Q: What does r²SCAN give for Al in place of Si at the WSi2(110) (tetragonal) / TiN(111) (Ti-terminated) coincidence interface (one solute atom per 0.71 nm², matched at 4:9 surface cells, rotated by 0.2°, TiN strained by 1.2% and 0.4%) (remark: this method missed its lab check; an idealized interface, with no sites tried inside the TiN; the conductor would break within itself first)?
A: The change in ideal work of separation per segregant atom, Rice-Wang thermodynamic model, segregant on the WSi2 fracture surface (negative if embrittling) is -0.22 eV and the change in interfacial work of separation ΔW_sep per area, solute on the WSi2 side after fracture is -0.05 J/m2.

Task: estimate the r²SCAN result for Si substituting for Ni at the coincidence interface of NiAl(110) with Si-terminated 3C-SiC(111) (one solute atom per 1.16 nm², matched at 10:14 surface cells, rotated by 10.9°, SiC strained by 1.4% and -0.6%) (remark: this method missed its lab check; an idealized interface, with no sites tried inside the SiC).
Answer: change in ideal work of separation per segregant atom, Rice-Wang thermodynamic model, segregant on the NiAl fracture surface (negative if embrittling) -0.41 eV and change in interfacial work of separation ΔW_sep per area, solute on the NiAl side after fracture -0.06 J/m2

Task: estimate the GGA-PBEsol result for Mg solute at the bcc Mo Σ5 (001) twist grain boundary (one solute atom per 0.99 nm²) (remark: only its sign in r2SCAN was checked against measurements).
Answer: Rice-Wang change in cleavage work per impurity atom (negative when embrittling), impurity left in place on cleavage -1.42 eV

Task: estimate the GGA-PBEsol result for the Σ5 (310)[001] symmetric tilt grain boundary in CsCl-type RuAl containing interstitial O (one solute atom per 0.84 nm²) (remark: not checked against measurements).
Answer: Rice-Wang change in cleavage work per impurity atom (negative when embrittling), impurity left in place on cleavage -0.56 eV